First-principles data

Calculations on N on O's site in Sr4Zr3TiO12 (space group P-1) (site 2i at 0.24 0.73 0.53, in the growth that favours it most) with r2SCAN with HSE06 band edges yield a formation energy with Fermi level at valence band top (charge +3) of -3.39 eV, a formation energy with Fermi level at valence band top (charge +2) of -1.60 eV, a formation energy with Fermi level at valence band top (charge 0) of 2.19 eV and a formation energy with Fermi level at valence band top (charge -1) of 4.01 eV.
With r2SCAN+rVV10 with HSE06 band edges, we obtain for a lithium atom occupying a cadmium lattice site in rubidium cadmium chloride (RbCdCl3) (space group Pnma) a transition level above valence band (+1/0) of 0.59 eV, a transition level below conduction band (+1/0) of 4.53 eV, a transition level above valence band (0/-1) of 1.03 eV and a transition level below conduction band (0/-1) of 4.09 eV.
Calculations on a randomly substituted solid solution of Ge1−xSnx (x = 0.633) (space group Fd-3m) with r²SCAN yield a mixing energy of 49.4 meV/atom, an interaction parameter of 0.213 eV per shared site, a density of 5.55 g/cm³ and a volume above Vegard's law of 0.3 %.
With r2SCAN+rVV10, we obtain for Y4AsTe2Se(111) (space group P2/m) (top layer 2 Y, then AsTe2Se) an outer atoms move out from slab middle (Y) of -0.28 Å.